Simulation summary

formula & symmetry & system & functional & remark & result \\
\hline
olivine-type Mg$_{2}$SiS$_{4}$(100) surface & Pnma & - & the study of adsorption in HSE06 (starting from r²SCAN's structures) & - & H adsorption energy (HSE06) 2.21 eV \\
chalcopyrite MgSnAs2 & I-42d & (110) surface & the study of adsorption in HSE06 (starting from r²SCAN+rVV10's structures) & - & H adsorption energy (HSE06) -0.07 eV \\
RbZn$_{4}$As$_{3}$(001) surface & P4/mmm & - & the study of adsorption in HSE06 (starting from r²SCAN's structures) & at this coverage & H adsorption energy (HSE06) 1.628 eV; HSE06 adsorption energy of H relative to that of CO 1.73 eV \\
HfZr$_{2}$Sb(110) surface & I$\bar{4}$ & - & the study of adsorption in HSE06 (starting from r²SCAN's structures) & - & H adsorption energy (HSE06) -1.29 eV; adsorption energy E$_{ads}$ of OH calculated with the HSE06 hybrid functional -2.381 eV; HSE06 adsorption energy of H relative to that of OH 1.09 eV \\
CaZn$_{2}$P$_{2}$(0001) surface & P$\bar{3}$m1 & - & the study of adsorption in HSE06 (starting from r²SCAN+rVV10's structures) & at this coverage & H adsorption energy (HSE06) 1.72 eV \\
Na2O2 & Immm & (011) surface & the study of adsorption in HSE06 (starting from r²SCAN's structures) & - & H adsorption energy (HSE06) -1.07 eV \\
CoNiSi$_{4}$(01$\bar{1}$2) surface & R$\bar{3}$m & - & the study of adsorption in HSE06 (starting from r²SCAN's structures) & - & H adsorption energy (HSE06) -0.41 eV; adsorption energy E$_{ads}$ of CH$_{3}$ calculated with the HSE06 hybrid functional 0.27 eV; HSE06 adsorption energy of H relative to that of CH$_{3}$ -0.68 eV \\
Y$_{2}$Ni$_{12}$Si$_{7}$(10$\bar{1}$0) surface & P$\bar{6}$ & - & the study of adsorption in HSE06 (starting from r²SCAN's structures) & - & H adsorption energy (HSE06) -0.87 eV \\